Computed values

gas-phase reaction CrO2Cl2 + H2O → CrO2Cl(OH) + HCl; transition-state theory on ωB97M-V//PBE0-D3(BJ) (remark: not checked against measurements; the barrier from the reactants' complex may be much higher); decadic logarithm of the rate per molecule (s⁻¹) at T = 200 °C with 100 Pa of the co-reactant -6.3; decadic logarithm of the rate per molecule (s⁻¹) at T = 300 °C with 100 Pa of the co-reactant -4.7; decadic logarithm of the rate per molecule (s⁻¹) at T = 400 °C with 100 Pa of the co-reactant -3.6
gas-phase reaction Zr(OiPr)4 + H2O → Zr(OH)(OiPr)3 + iPrOH; transition-state theory on r2SCAN-D4//PBE0-D3(BJ) (remark: not checked against measurements; the saddle lies below the separated products; a structure keeps a stray imaginary mode; the reactants first form a complex; the barrier from the reactants' complex may be much higher); decadic logarithm of the rate per molecule (s⁻¹) at T = 200 °C with 100 Pa of the co-reactant 2.4; decadic logarithm of the rate per molecule (s⁻¹) at T = 300 °C with 100 Pa of the co-reactant 2.0; decadic logarithm of the rate per molecule (s⁻¹) at T = 400 °C with 100 Pa of the co-reactant 1.8
gas-phase reaction SiH2(NEt2)2 + H2O → SiH(NEt2)2(OH) + H2; transition-state theory on ωB97M(2)//PBE0-D3(BJ) (remark: not checked against measurements; the barrier from the reactants' complex may be much higher); decadic logarithm of the rate per molecule (s⁻¹) at T = 200 °C with 100 Pa of the co-reactant -12.1; decadic logarithm of the rate per molecule (s⁻¹) at T = 300 °C with 100 Pa of the co-reactant -9.7; decadic logarithm of the rate per molecule (s⁻¹) at T = 400 °C with 100 Pa of the co-reactant -8.0
the gas-phase reaction Al(tBu)3 + HF → Al(tBu)2F + isobutane; transition-state theory on PBE0-D3(BJ) (remark: not checked against measurements; the reactants first form a complex; the barrier from the reactants' complex may be much higher); decadic logarithm of the rate per molecule (s⁻¹) at T = 200 °C with 100 Pa of the co-reactant 5.8; decadic logarithm of the rate per molecule (s⁻¹) at T = 300 °C with 100 Pa of the co-reactant 5.3; decadic logarithm of the rate per molecule (s⁻¹) at T = 400 °C with 100 Pa of the co-reactant 4.9
gas-phase reaction PdCp(allyl) + HF → Pd(allyl)F + CpH; transition-state theory on CCSD(T)//PBE0-D3(BJ) (remark: not checked against measurements; the saddle lies below the separated products; the barrier from the reactants' complex may be much higher); decadic logarithm of the rate per molecule (s⁻¹) at T = 200 °C with 100 Pa of the co-reactant -4.0; decadic logarithm of the rate per molecule (s⁻¹) at T = 300 °C with 100 Pa of the co-reactant -2.6; decadic logarithm of the rate per molecule (s⁻¹) at T = 400 °C with 100 Pa of the co-reactant -1.8
gas-phase reaction SiMe3(OMe) + H2O → SiMe2(OH)(OMe) + CH4; transition-state theory on PBE0-D3(BJ) (remark: not checked against measurements; the barrier from the reactants' complex may be much higher); decadic logarithm of the rate per molecule (s⁻¹) at T = 200 °C with 100 Pa of the co-reactant -17.3; decadic logarithm of the rate per molecule (s⁻¹) at T = 300 °C with 100 Pa of the co-reactant -13.9; decadic logarithm of the rate per molecule (s⁻¹) at T = 400 °C with 100 Pa of the co-reactant -11.5
gas-phase reaction Al(NEtMe)3 + H2S → Al(NEtMe)2(SH) + HNEtMe; transition-state theory on r2SCAN-D4//PBE0-D3(BJ) (remark: not checked against measurements; the reactants first form a complex; the barrier from the reactants' complex may be much higher); decadic logarithm of the rate per molecule (s⁻¹) at T = 200 °C with 100 Pa of the co-reactant 4.6; decadic logarithm of the rate per molecule (s⁻¹) at T = 300 °C with 100 Pa of the co-reactant 4.1; decadic logarithm of the rate per molecule (s⁻¹) at T = 400 °C with 100 Pa of the co-reactant 3.8
gas-phase reaction MoOCl3 + H2 → Mo(O)HCl2 + HCl; transition-state theory on CCSD(T)//PBE0-D3(BJ) (remark: not checked against measurements); decadic logarithm of the rate per molecule (s⁻¹) at T = 200 °C with 100 Pa of the co-reactant -6.9; decadic logarithm of the rate per molecule (s⁻¹) at T = 300 °C with 100 Pa of the co-reactant -5.0; decadic logarithm of the rate per molecule (s⁻¹) at T = 400 °C with 100 Pa of the co-reactant -3.6
gas-phase reaction HfBr4 + HF → HfFBr3 + HBr; transition-state theory on ωB97M(2)//PBE0-D3(BJ) (remark: not checked against measurements; the barrier from the reactants' complex may be much higher); decadic logarithm of the rate per molecule (s⁻¹) at T = 200 °C with 100 Pa of the co-reactant 2.2; decadic logarithm of the rate per molecule (s⁻¹) at T = 300 °C with 100 Pa of the co-reactant 2.4; decadic logarithm of the rate per molecule (s⁻¹) at T = 400 °C with 100 Pa of the co-reactant 2.6
gas-phase reaction TiMe4 + NH3 → TiMe3(NH2) + CH4; transition-state theory on ωB97M-V//PBE0-D3(BJ) (remark: not checked against measurements; the barrier from the reactants' complex may be much higher); decadic logarithm of the rate per molecule (s⁻¹) at T = 200 °C with 100 Pa of the co-reactant -3.9; decadic logarithm of the rate per molecule (s⁻¹) at T = 300 °C with 100 Pa of the co-reactant -2.7; decadic logarithm of the rate per molecule (s⁻¹) at T = 400 °C with 100 Pa of the co-reactant -1.8
gas-phase reaction Zn(NEt2)2 + NH3 → Zn(NH2)(NEt2) + HNEt2; transition-state theory on CCSD(T)//PBE0-D3(BJ) (remark: not checked against measurements; the saddle lies below the separated products; the barrier from the reactants' complex may be much higher); decadic logarithm of the rate per molecule (s⁻¹) at T = 200 °C with 100 Pa of the co-reactant 1.4; decadic logarithm of the rate per molecule (s⁻¹) at T = 300 °C with 100 Pa of the co-reactant 1.6; decadic logarithm of the rate per molecule (s⁻¹) at T = 400 °C with 100 Pa of the co-reactant 1.7
gas-phase reaction Mo(iPrCp)2H2 + NH3 → Mo(iPrCp)H2(NH2) + iPrCpH; transition-state theory on PBE0-D3(BJ) (remark: not checked against measurements; the saddle lies below the separated products; the functionals disagree widely; the barrier from the reactants' complex may be much higher); decadic logarithm of the rate per molecule (s⁻¹) at T = 200 °C with 100 Pa of the co-reactant -19.3; decadic logarithm of the rate per molecule (s⁻¹) at T = 300 °C with 100 Pa of the co-reactant -15.6; decadic logarithm of the rate per molecule (s⁻¹) at T = 400 °C with 100 Pa of the co-reactant -13.0